A Sr-for-Y substitution in cubic La-Y-Os compound LaYOs4 in No. 216 (1-in-4 replacement) was studied in TM, where its density of states within about 0.4 eV of the Fermi level equals 1.093 states/eV per atom.

tetragonal Hf-Ti-Mo-Cu compound HfTiMoCu in No. 99 was studied in r²SCAN+SOC, where its density of states within about 0.2 eV of the Fermi level equals 0.879 states/eV per atom and its mean Fermi velocity equals 3.581 10⁵ m/s.

Within DFT (PBEsol), hexagonal Hf-Co-Al compound HfCoAl in No. 189 is found to have an elastic constant C33 of 179.2 GPa, an elastic constant C44 of 102.9 GPa, a Poisson's ratio (Hill average) of 0.339, a longitudinal speed of sound in a polycrystal of 4.953 km/s, a transverse speed of sound in a polycrystal of 2.444 km/s and an elastic Debye temperature of 331.4 K.

Within DFT (r2SCAN), an Au-for-Cu substitution (5-fold site) in orthorhombic strontium silver copper phosphide (Sr2AgCu3P4) in No. 21 (1-in-9 replacement) is found to have a substitution energy of 0.34 eV.